Within OFR2, NbCu2 (No. 191) is found to have an E_form of 0.0 eV/atom.
Within rMS-RPBEl, MgZnS2 (No. 156) is found to have an E_form of -1.0 eV/atom.